Computed values

Er3Zn7Ga4 (C2/m), (201)-oriented surface by r2SCAN meta-GGA → surface formation energy 1.29 J m-2
Sr2SnO4 (Cmce) by r2SCAN meta-GGA → calculated density 5.71 g cm⁻³, energy relative to the most stable decomposition products -10 meV atom⁻¹, energy of cohesion 5.24 eV/atom
HgCdTeSe (R3m) by r²SCANh → theoretical direct gap Eg^dir 0.45 eV, calculated density 6.76 g cm⁻³, energy relative to the most stable decomposition products 41 meV atom⁻¹
TmCl2F (Immm) by HSE06 hybrid DFT (remark: 4f levels left out) → theoretical bandgap energy 5.86 eV